r2SCAN meta-GGA gives interstitial vanadium diffusion in ditungsten carbide [P-31m] a QTAIM charge of V in the ground-state configuration of 0.91 e, a magnetic moment of V in the lowest-energy state of 0 μ_B, a ΔV<sub>rel</sub> (ground state) of 12.2 Å³, a d<sub>min</sub>(V-C) in the lowest-energy configuration of 2.17 Å and a d<sub>min</sub>(V-W) in the lowest-energy configuration of 2.30 Å.

HSE06 hybrid DFT predicts that an O vacancy in amorphous In-Zn oxide (In:Zn = 1:1) (remark: a learned potential made the glass; not checked against measurements) has a std. dev. over samples of the long-range hopping barrier from the deepest site, charge +2 of 0.13 eV.

r²SCAN on HSE06 geometries gives a substitutional zinc impurity at the gallium site paired with a substitutional zinc impurity at the gallium site (Zn<sub>Ga</sub>–Zn<sub>Ga</sub>) in zinc-blende gallium phosphide [F-43m] (charge -1, spin 1/2, about C2v symmetry, nucleus: Ga with 4 P at 2.36 to 2.38 Å, 5.91 Å from the atom with the most spin, mean of 2 alike) (remark: probably depends on the cell's size; rough, as it's sensitive to the k-mesh; the isotropic part lacks core polarization; in a test radical the isotropic part was over 25% off the all-electron value) an A<sub>iso</sub>(⁶⁹Ga) of -9.55 MHz and a dipolar hyperfine coupling T(⁶⁹Ga) (A∥ = A<sub>iso</sub> + 2T) of 3.78 MHz.

transition-state theory on r²SCAN+rVV10 gives the reaction GeH4(g) + Cl* → GeH3* + HCl(g) (exchange with a surface group; the two bonds swap partners) at a surface Ge atom on Ge(001) surface with a 2×1 surface unit cell and Cl termination (2.56 nm² cell) (remark: not checked against measurements) a lg(r/s⁻¹) per free surface site, gas → TS, 1 Torr, 300 °C of -8.3, a lg(r/s⁻¹) per free surface site, gas → TS, 1 Torr, 400 °C of -6.6 and a lg(r/s⁻¹) per free surface site, gas → TS, 1 Torr, 500 °C of -5.3.

DFT (PBEsol) predicts that (Zn, Ta) co-doped rutile TiO<sub>2</sub> with 1 Zn and 2 Ta on Ti sites in 16 formula units (lowest arrangement found, stress-free, space group Cm, the ideal rutile cell's axes a ≤ b) (remark: the same calculation in r2SCAN+rVV10 missed its lab check; the rutile cell can't hold a distortion that may lower it; functionals disagree on how polar it is; the cell is polar, so this may be a frozen ferroelectric's response; undoped rutile TiO2 comes out much too soft) has a frequency of the soft mode polarized along a of 52 cm⁻¹, a soft-mode wavenumber along b of 52 cm⁻¹, a soft-mode wavenumber along c of 104 cm⁻¹, a fraction of the a-axis ionic permittivity due to the soft mode of 0.19, a fraction of the b-axis ionic permittivity due to the soft mode of 0.19 and a fraction of the c-axis ionic permittivity due to the soft mode of 0.46.

harmonic transition-state theory on optB88-vdW//rev-vdW-DF2 predicts that the reaction cyclo[C(CH<sub>3</sub>)CH<sub>2</sub>CH<sub>2</sub>CHCH]* → MeCpH* + H* on Ir(100) (MeCpH: 1-methylcyclopentadiene) (remark: the same calculation in rev-vdW-DF2 missed its lab check on barriers) has a log10 of the forward rate constant in s⁻¹ at 200 °C of 12.1, a log10 of the forward rate constant in s⁻¹ at 300 °C of 12.3, a log10 of the forward rate constant in s⁻¹ at 400 °C of 12.4 and a log10 k<sub>b</sub> (s⁻¹ per site, unit coverages) at 300 °C of 4.4.

ωB97M-V/SMD//B3LYP-D4 with no outer waters predicts that [Ti(C<sub>3</sub>H<sub>5</sub>O<sub>3</sub>)(OH)(H<sub>2</sub>O)<sub>3</sub>]²⁺ in aqueous solution (distorted octahedral, singlet, ligand bound by 1 alcohol O and 1 carboxyl O, protonated at carboxyl O; ligand, in any protonation state: L-lactate) has a Wiberg index of the Ti–O_alc bond to the ligand of 1.11, a Wiberg bond index between Ti and the carboxyl O of the ligand of 0.29, a WBO(Ti–OH) of 1.26, a lowest Ti–O(H2O) WBI of 0.36 and a Ti–H₂O Wiberg bond order (highest value) of 0.40.

LAK on r²SCAN geometries predicts that an O atom (bonded to 2 In, 1 Ga and 1 Zn; 2.65 Å from the defect) at interstitial H (charge -1; as H on metal; nearest metals In at 1.9 Å, In at 2.2 Å, In at 2.7 Å, In at 2.8 Å and Ga at 2.9 Å) in a-In–Ga–Zn–O with cation ratio In:Ga:Zn = 3:2:1 (remark: such values missed their lab check; a learned potential made the glass; usually not the lowest form at this charge; the sign means little, as η is near 1) has a ¹⁷O QCC (C_Q) of 1.41 MHz.

HSE06 ΔSCF on r²SCAN geometries predicts that C on O's site next to Zn on Ga's site in β-Ga2O3 [C2/m] (charge +3, on the O site with 3 Ga at 1.84 to 1.94 Å and the Ga site with 4 O at 1.84 to 1.87 Å, atom: Zn with 3 O at 1.89 to 2.33 Å and 2 Ga at 2.44 to 2.58 Å, part of the defect) (remark: such values missed their lab check, which had only other elements) has a Zn 2p core-level binding energy shift relative to substitutional Zn on the Ga site in charge state -1 of 2.66 eV.

PBEsol on r²SCAN geometries predicts that an interstitial chromium atom (Cr<sub>i</sub>) in cobalt disilicide [Fm-3m] has an atomic magnetic moment of chromium of 1.11 μ_B.

RPBE on rescaled rev-vdW-DF2 geometries predicts that a single S_N substitutional defect in the first atomic layer of TiN(100) (S relaxes off the site) (remark: the same calculation in rev-vdW-DF2 missed its lab check on pure metals) has a substitution energy (S taken from gaseous H2S minus H2, N returned to gaseous NH3 minus 3/2 H2) of -1.20 eV and an E<sub>seg</sub> (vs. equivalent site 4.3 Å deep, negative when this site is preferred) of -3.65 eV.

ωB97M-V/SMD//B3LYP-D4 predicts that the first transition state in the aqueous oxidation of the Si-Sn bond of SiH2(OH)-SnH3 (a cluster model of SiGeSn) by H2O2 (3 further explicit waters, etchant at 1 mol/L, multistep oxidation; at this point: Si-O forms and 2 H transfers) has a Wiberg bond index of the Si–Sn bond to the leaving group of 0.85, a central Si atomic charge (IAO) of 0.85 e, an IAO atomic charge on the departing Sn atom of 0.36 e and a forming-bond Si–O Wiberg index of 0.44.

HISS predicts that an oxygen interstitial paired with an interstitial hydrogen atom (O<sub>i</sub>–H<sub>i</sub>) in bixbyite indium oxide [Ia-3] (net spin 1 μB at charge 0 and 0 μB at charge -1) (remark: one charge is never the lowest (negative U); such barriers missed their lab check, and real ones can be far lower) has a height of the crossing point above the initial-state minimum in the configuration coordinate diagram, electron capture at q = 0 of 0.00 eV and a nonradiative electron capture barrier in the Marcus approximation, charge state 0 before capture of 0.00 eV.

HSE06-D3(BJ)//r²SCAN+rVV10 gives the etch step (*N)3SiF + HCl(g) → (*N)2SiClF + *NH (HCl breaking the Si-N back bond) on β-Si3N4(10-10) with 4.5 NH2 and 4.5 NH per nm² (1.32 nm² cell) (remark: not checked against measurements) an E<sub>rxn</sub> (product minus isolated reactants) of 0.47 eV and a ΔE<sub>r</sub> for the best of the sites examined (separated reactants to product) of 0.26 eV.

r²SCAN+rVV10 gives an α-In2Se3-type monolayer of Al2Se2Te (Se-Al-Se-Al-Te from the bottom) (relaxed from a polar start, fourfold metal below and sixfold above) (remark: not checked against measurements) a minimum bond length d(Al–Se) for Al in 4-fold coordination of 2.31 Å, a max d(Al-Se) for CN(Al) = 4 of 2.47 Å, an Al–Te bond distance, Al coordination number 6 of 2.66 Å and an Al–Se bond distance, Al coordination number 6 of 2.72 Å.

HSE06 hybrid DFT gives a substitutional antimony dopant paired with a substitutional gold dopant (Sb<sub>Si</sub>–Au<sub>Si</sub>) in diamond cubic silicon (in its lowest form at each charge) (remark: the spin is unsure) a lowest principal value of the defect elastic dipole, q = +1, Fermi energy at the valence-band maximum (expansion positive) of 1.1 eV, a P<sub>2</sub> (principal elastic dipole components ordered P<sub>1</sub> ≤ P<sub>2</sub> ≤ P<sub>3</sub>, positive = expansive), q = +1, E<sub>F</sub> = E<sub>VBM</sub> of 9.5 eV and a maximum eigenvalue of the elastic dipole tensor P<sub>ij</sub> for q = +1 and E<sub>F</sub> = E<sub>VBM</sub> (positive = expansive) of 16.6 eV.

r2SCAN meta-GGA predicts that an O vacancy holding one H in amorphous In-Ga-Mg oxide (In:Ga:Mg = 1:1:1) (charge +1, with H bonded to Ga at 1.64 Å, Ga at 1.69 Å, and 2.70 Å from the nearest O) (remark: a learned potential made the glass; this method's wavenumbers just missed their lab check) has a frequency of the highest harmonic H mode of 1760 cm⁻¹ and a Q<sub>B</sub>(H) of -0.45 e.

DD-r²SCAN gives a substitutional hafnium impurity at the silicon site paired with a substitutional carbon impurity at the oxygen site (Hf<sub>Si</sub>–C<sub>O</sub>) in alpha-quartz silica (in its lowest form at each charge) (remark: the pair may not be bound; the supercell may bias an open shell's anisotropy; not checked against measurements) a P<sub>min</sub> (q = 0), lowest principal value of the elastic dipole tensor P<sub>ij</sub> (P > 0 for expansion) of 0.1 eV, a second-largest principal component of the elastic dipole tensor for charge state 0 (positive if the defect expands the lattice) of 6.4 eV and a maximum eigenvalue of the elastic dipole tensor P<sub>ij</sub> for q = 0 (positive = expansive) of 14.8 eV.

r²SCAN+rVV10 gives the etch step *RuCl3 + *Cl → RuCl4(g) (the Ru is an adatom, and takes Cl from the terrace) on (110) surface of RuAl with 6.0 terrace Cl per nm² (1.00 nm² cell) (remark: r2SCAN+rVV10's magnetism here may be an artefact; the saddle may be that of another motion) a Bader charge of the reacting Al atom at the transition state of 2.17 e and a Bader charge of the reacting Cl atom at the transition state of -0.70 e.

PBEsol on HSE06 geometries gives a substitutional cadmium impurity at the gallium site paired with a substitutional cadmium impurity at the gallium site (Cd<sub>Ga</sub>–Cd<sub>Ga</sub>) in wurtzite gallium nitride [P6<sub>3</sub>mc] (charge -1, spin 1/2, about Cs symmetry, nucleus: Cd with 4 N at 2.15 to 2.19 Å, part of the defect, 2.19 Å from the atom with the most spin, the lower in isotropic coupling's size of 2 such) a Voronoi atomic spin population ρ of 0.037 electrons.

r²SCAN on HSE06 geometries predicts that Ge on Zr's site next to N on O's site in monoclinic ZrO2 [P21/c] (charge 0, spin 1/2, on the O site with 3 Zr at a mean 2.09 Å, about C1 symmetry, nucleus: Ge with 5 O at 1.86 to 2.07 Å and 1 N at 1.93 Å, part of the defect, 1.93 Å from the atom with the most spin) (remark: this charge is never the stable one) has a ⁷³Ge quadrupolar coupling constant of 15.1 MHz and a Voronoi atomic spin population ρ of -0.008 electrons.

r²SCAN+rVV10 predicts that an adatom of K on free-standing monolayer 1T-SnSe2 (remark: depends on the cell's size; not checked against measurements) has a zero-charge defect formation energy, bcc potassium metal reservoir of -2.09 eV.

r2SCAN meta-GGA gives an interstitial ruthenium atom (Ru<sub>i</sub>) in hafnium carbide [Fm-3m] a q<sub>Bader</sub>(Ru) of 0.02 e, an atomic magnetic moment of ruthenium of 0 μ_B, a defect relaxation volume of 24.5 Å³ and a closest Ru-C contact of 1.79 Å.

HSE06 on r²SCAN geometries gives substitutional Cu on the Al site at the P-core 30° Shockley partial in aluminum phosphide [F-43m] (Burgers vector 1/6⟨112⟩, line along ⟨110⟩, glide plane (111), core structure: glide set, with its core atoms paired along the line, one defect per 15.5 Å of line) (remark: the same calculation in r2SCAN missed its lab check in Si; includes the potential of a charged line, which depends on the cell) a dislocation binding energy for a Fermi level 1.08 eV above the valence band maximum, positive if attractive of 1.01 eV and a dislocation binding energy for a Fermi level 1.72 eV above the valence band maximum, positive if attractive of 0.81 eV.

rev-vdW-DF2 gives the reaction Al(CH<sub>3</sub>CH(CH<sub>2</sub>)CH<sub>3</sub>)Cl* → AlCl* + CH<sub>3</sub>CH(CH<sub>2</sub>)CH<sub>3</sub>* on Al-terminated D023-ZrAl<sub>3</sub>(110) (remark: this method missed its lab check) a forward activation barrier from the adsorbed reactant of 0.57 eV.

r²SCAN+rVV10 gives Hf<sub>0.5</sub>Zr<sub>0.5</sub>O<sub>2</sub>, polar orthorhombic phase (Pca21) ((011) film at +2% biaxial strain, one quasi-random Hf16Zr16O64 cell, uniform polarization reversal through the tetragonal structure) (remark: the tetragonal structure is distorted) a mean anion displacement relative to the cations of 0.534 Å and an anion effective charge Z<sub>eff</sub> averaged over its displacement of -1.93 e.

HISS predicts that a near-interface oxygen vacancy in the Al<sub>2</sub>O<sub>3</sub>/As-terminated In<sub>0.5</sub>Ga<sub>0.5</sub>As(001) stack (2.1 Å into the amorphous Al2O3 from interface 2, the lower As-terminated (001) face of In0.5Ga0.5As against Al2O3, at a site bonded to 3 Al) (remark: one site in one model; shallow levels aren't counted) has a stable charge state across the In<sub>0.5</sub>Ga<sub>0.5</sub>As band gap of 0.00 e.

transition-state theory with Eckart tunneling on ωB97M-V//ωB97X-D3(BJ) predicts that the exchange reaction VCl<sub>4</sub>(g) + SiH<sub>2</sub>I<sub>2</sub>(g) → VCl<sub>3</sub>I(g) + SiH<sub>2</sub>ClI(g) (remark: not checked against measurements) has a high-pressure-limit log₁₀(reaction efficiency per collision) at 100 °C of -19.2, a high-pressure-limit log₁₀(reaction efficiency per collision) at 200 °C of -16.3, a high-pressure-limit log₁₀(reaction efficiency per collision) at 300 °C of -14.4 and a high-pressure-limit log₁₀(reaction efficiency per collision) at 400 °C of -13.0.

ωB97M-V//ωB97X-D3(BJ) gives the gas-phase abstraction channel Co(tmeda)Cl<sub>2</sub> + OH → Co(CH<sub>3</sub>N(CH<sub>2</sub>)CH<sub>2</sub>CH<sub>2</sub>N(CH<sub>3</sub>)CH<sub>3</sub>)Cl<sub>2</sub> + H<sub>2</sub>O (tmeda: tetramethylethylenediamine) (remark: spin-contaminated) a transmission coefficient κ (Eckart tunneling, highest TS, 100 °C) of 1, a transmission coefficient κ (Eckart tunneling, highest TS, 200 °C) of 1, a transmission coefficient κ (Eckart tunneling, highest TS, 300 °C) of 1 and a transmission coefficient κ (Eckart tunneling, highest TS, 400 °C) of 1.

binary-encounter-Bethe (BEB) theory on G0W0 levels//ωB97X-D3(BJ) gives gaseous SiMe2F2 (name: difluorodimethylsilane) (remark: not checked against measurements) a position of the maximum in the electron ionisation cross-section of 88 eV.

r²SCAN+rVV10 gives a Si dangling bond (backed by two Si and one Ge, a centre of the Pb family) near the interface of SiO<sub>2</sub> on Si<sub>0.5</sub>Ge<sub>0.5</sub>(001) strained to the silicon lattice (0.9 Å into the Si0.5Ge0.5 from interface 1, total charge 0, reaction: Si-H + H′2 → Si-H′ + HH′) (remark: one path at one site in one model; the products have a lower arrangement; the same calculation in HSE06 missed its lab check) an E<sub>FS</sub> relative to isolated neutral passivated site + H<sub>2</sub>(g) of 0.06 eV.

ωB97X-D3(BJ) predicts that the transition state of the gas-phase protolysis Hf(N(CH3)2)3Cp + HCOOH → Hf(N(CH3)2)3(HCOO) + CpH (singlet path) has a forming H–C bond length of 1.37 Å and a MBO of the forming H–C bond of 0.47.